Simulation summary

Pb3ZnSTe3 (Amm2) by r²SCAN => enthalpy of formation -0.49 eV per atom
Fe7Co (Im-3m) by SevenNet-0 (machine-learned potential) => enthalpy of formation -0.10 eV per atom